{"formula": "orthorhombic Ru₂Er₃Ge₂Si", "sg": "Cmcm, No. 63", "xc": "r²SCAN", "density [g/cm³]": 9.45, "states at Fermi level [per eV per atom]": 0.40}
{"formula": "orthorhombic Ba₄B₁₁O₂₀F", "sg": "Cmc2₁, No. 36", "xc": "r²SCAN", "density [g/cm³]": 3.83, "energy above competing phases [meV/atom]": -4, "cohesive energy [eV/atom]": 6.62}
{"formula": "trigonal Ta₂Ca₄O₉", "sg": "P3̄c1, No. 165", "xc": "r²SCAN", "density [g/cm³]": 5.49, "energy above competing phases [meV/atom]": 16, "cohesive energy [eV/atom]": 6.63}
{"formula": "tetragonal NbP (niobium phosphide)", "sg": "I4₁md, No. 109", "xc": "r²SCAN", "density [g/cm³]": 6.44, "energy above competing phases [meV/atom]": -166, "cohesive energy [eV/atom]": 6.02, "states at Fermi level [per eV per atom]": 0.05, "measured": "density 6.5 g/cm³ (tetragonal, 298 K)"}
{"formula": "tetragonal NbTh₂LaO₈", "sg": "I4̄2m, No. 121", "xc": "r²SCAN", "density [g/cm³]": 7.79, "energy above competing phases [meV/atom]": 75, "cohesive energy [eV/atom]": 7.48}
{"formula": "cubic Cu₄MgTh", "sg": "F4̄3m, No. 216", "xc": "r²SCAN", "density [g/cm³]": 8.75, "cohesive energy [eV/atom]": 4.02, "states at Fermi level [per eV per atom]": 0.304}
{"formula": "Li4CaMg2Ge2N6", "sg": "P-1", "xc": "r²SCAN", "density [g/cm³]": 3.43, "energy above competing phases [meV/atom]": 40, "cohesive energy [eV/atom]": 3.93}
{"formula": "tetragonal Zn₃Li₄S₅", "sg": "I4̄m2, No. 119", "xc": "r²SCAN", "density [g/cm³]": 3.07, "energy above competing phases [meV/atom]": 20, "cohesive energy [eV/atom]": 3.35}